1. Si(100)-2×1 with the dangling bond of every dimer atom saturated by one H, etch step (*Si)2(*SiH)SiH + HCl(g) → (*Si)(*SiH)SiHCl + *SiH (HCl breaking the Si-Si back bond; biaxially strained by -2%), 1.14 nm² cell: r²SCAN+rVV10 length of the newly formed Si–Cl bond in the product 2.08 Å, length of the newly formed Si–H bond in the product 1.48 Å